First-principles data

| Compound | Symmetry | Case | Functional | Result |
|---|---|---|---|---|
| SnPdF6 | R-3 | under biaxial strain of +1.5% in the (0001) plane, other dimensions fixed | PBEsol | wavenumber of the lowest-lying optical phonon at the Brillouin zone centre (negative if imaginary) 45.20 cm^-1 |
| CdI2-type VI2 | P-3m1 | -1.5% strain applied along the [1-100] axis | rVV10 | wavenumber of the lowest-lying optical phonon at the Brillouin zone centre (negative if imaginary) 87.69 cm^-1 |
| AuSr2P | R-3m | - | MACE-MPA-0 (machine-learned potential) | wavenumber of the lowest-lying optical phonon at the Brillouin zone centre (negative if imaginary) 60.92 cm^-1 |
| FeB-type HfSi | - | +2.25% shear, axes [010] and [100] | r2SCAN | wavenumber of the lowest-lying optical phonon at the Brillouin zone centre (negative if imaginary) 108.7 cm^-1 |
| SiCl4 | I-43m | - | rev-vdW-DF2 | wavenumber of the lowest-lying optical phonon at the Brillouin zone centre (negative if imaginary) 39.42 cm^-1 |
| K2CsCl3 | P-3m1 | in the CsK2Br3 lattice | PBEsol | wavenumber of the lowest-lying optical phonon at the Brillouin zone centre (negative if imaginary) 38.10 cm^-1 |
| ZrY2As3 | I4/mmm | - | HISS | wavenumber of the lowest-lying optical phonon at the Brillouin zone centre (negative if imaginary) 86.59 cm^-1 |
| Al6Ga3ZrHf2 | Fmmm | +1.6% (001) biaxial strain | r2SCAN | wavenumber of the lowest-lying optical phonon at the Brillouin zone centre (negative if imaginary) 65.32 cm^-1 |
| VPSe | Immm | in the NbPSe lattice | PBEsol | wavenumber of the lowest-lying optical phonon at the Brillouin zone centre (negative if imaginary) 125.5 cm^-1 |
| AuKO2 | C2/m | - | PBEsol | wavenumber of the lowest-lying optical phonon at the Brillouin zone centre (negative if imaginary) 91.78 cm^-1; average electronic part of the relative permittivity 4.205; absorption edge at α = 10 μm⁻¹ 3.447 eV; spectral reflectance at 589 nm 17.25 %; refractive index at 589 nm 2.420; extinction coefficient k at 589 nm 0.026 |
| AgSrSi | I-4m2 | - | PBEsol | wavenumber of the lowest-lying optical phonon at the Brillouin zone centre (negative if imaginary) 80.34 cm^-1; phonon-limited in-plane resistivity ρ_ab at 300 K 114.3 micro-ohm cm; ρ_ph(300 K) along c 83.11 micro-ohm cm; dimensionless electron–phonon coupling λ_el-ph 0.742; electron mean free path λ (300 K) 2.621 nm |
| InAsO4 | I4_1/a | in the BiAsO4 lattice | r2SCAN | wavenumber of the lowest-lying optical phonon at the Brillouin zone centre (negative if imaginary) -51.09 cm^-1 |
| In2Ge2O7 | C2/m | in the Y2Ge2O7 lattice | r2SCAN | wavenumber of the lowest-lying optical phonon at the Brillouin zone centre (negative if imaginary) 68.13 cm^-1; average electronic part of the relative permittivity 3.801; n_avg (long-wavelength limit, mean over directions) 1.950 |
| SC16 AlAs | - | in the GaAs lattice | GFN1-xTB (tight binding) | wavenumber of the lowest-lying optical phonon at the Brillouin zone centre (negative if imaginary) 60.32 cm^-1 |
| PbSn2Cu3 | R32 | in the Ir3Sn2Pb lattice | PBEsol | wavenumber of the lowest-lying optical phonon at the Brillouin zone centre (negative if imaginary) 45.42 cm^-1 |
| ordered Zn0.5Mg0.5Se0.25Te0.75 | R3m | -1% strain applied along the [11-20] axis | HSE06 | wavenumber of the lowest-lying optical phonon at the Brillouin zone centre (negative if imaginary) 31.94 cm^-1 |